Calculated properties

Task: estimate the transition-state theory on rev-vdW-DF2//r²SCAN+rVV10 result for HfCl4 adsorbed on a full inhibitor layer of butanethiol (bound by BuSH → C4H9* + S* + ½ H2; 2.7 per nm²) on clean W(110) (1.48 nm² surface unit cell, gas-phase pressure of 10 Pa) (remark: not checked against measurements; with estimated vibrations).
Answer: log10 of the fractional coverage of physisorbed or chemisorbed intact molecules in equilibrium with the gas at 250 °C, not counting reactions -8.5

Q: What does transition-state theory on ωB97M-V//r²SCAN+rVV10 give for H2 adsorbed on a full inhibitor layer of HCOOH (bound by HCOOH + OH* → CHO2* + H2O; 4.5 per nm²) on amorphous Al2O3 with 7.2 OH per nm² (1.11 nm² cell, gas at 10 Pa) (remark: r2SCAN+rVV10 missed its lab check on layers' densities and losses; one patch of a glass that a learned potential made; the slab has a lower form)?
A: The log10 of the fractional coverage of physisorbed or chemisorbed intact molecules in equilibrium with the gas at 250 °C, not counting reactions is -7.6.